{"compound": "WMo2", "space_group": "#63", "system": "(001) surface, 4.4 Å film", "method": "DFT-PBEsol", "work function φ [eV]": 4.56}
{"compound": "InSn", "space_group": "#12", "system": "(010) surface, 5.1 Å film", "method": "WC", "remark": "doubtful", "density of states within about 0.2 eV of the Fermi energy [states/eV per atom]": 0.437}
{"compound": "Mo4ReS10", "space_group": "#8", "method": "vdW-DF-cx", "calculated bandgap energy [eV]": 0.00}
{"compound": "HgZn3S4", "space_group": "#115", "system": "neutral missing Zn atom (site 1 of 2), under +1.2% of biaxial strain in the (001) plane (on the ordered crystal's own axes), 32-atom cell, from the pure elements", "method": "SevenNet-l3i5+D3(BJ) (machine-learned potential)", "formation energy [eV]": 3.28}